First-principles data

r²SCAN predicts that monoclinic PtSr4N [No. 15] has a shear modulus G of 17.1 GPa, a modulus of elasticity in tension of 44.1 GPa, a Poisson ratio of 0.29, a mass per unit volume of 5.13 g cm⁻³, a bulk modulus of elasticity of 33.5 GPa and a universal anisotropic index of 0.74.
r²SCAN predicts that CaLaAgSi3 [Fmmm] (remark: metallic, and in good metals electrons carry most of the heat) has an electron thermal conductivity k_e at 300 K (WF law) of 12 W m-1 K-1, a B/G of 1.56, a longitudinal sound velocity of 5.58 km/s, a v_t of 3.28 km/s, a Debye-averaged speed of sound of 3.64 km/s, a T_D of 386 K and a κ_L,min of 0.86 W m-1 K-1.
r²SCAN gives monoclinic Au3Pd8 [No. 12] a resistivity–mean free path product along the worst axis of 12.1 ×10⁻¹⁶ Ω m² and a current spin polarization of 33 %.
r²SCAN predicts that tetragonal HfGaSbO6 [No. 102] has a r2SCAN band gap without spin-orbit coupling of 3.22 eV.
r²SCAN predicts that Li2HfTiIr2Sn2 [P-4m2] has a nearest-neighbour bond length d(Li–Sn) of 2.70 Å, a nearest-neighbour bond length d(Li–Ti) of 2.70 Å, a nearest-neighbour bond length d(Ir–Sn) of 2.73 Å, a nearest-neighbour bond length d(Ti–Ir) of 2.73 Å and a nearest-neighbour bond length d(Hf–Ir) of 2.77 Å.
r²SCAN+SOC predicts that triclinic C20H16Cd2N10O16 [No. 2] has a r2SCAN E_g w/ SOC of 2.28 eV.
r²SCAN gives orthorhombic Ga2Sr3Ge3 [No. 63] a number of 4p electrons per germanium atom in filled states of 3.4 and a band center ε_4p − E_F of occupied Ge states of -2.37 eV.
r²SCAN gives rhombohedral RhLuSr3O6 [No. 167] an average Sr Bader charge of 1.58 e, an average Lu Bader charge of 2.07 e, an average Rh Bader charge of 1.18 e and an average O Bader charge of -1.33 e.